formula	symmetry	case	theory	calculated E_gap [eV]
tetragonal HfGaAs	P4/nmm	-	DFT-HSE06	0.00
tetragonal Mo2Si	I4/mcm	using the Ta2Si cell parameters	optB86b-vdW	0.00